Computed values

Formula & Space group & Method & Magnetic moment [μB per atom] \\
\hline
YZrIrO6 & I4mm & DFT-r2SCAN & 0.00 \\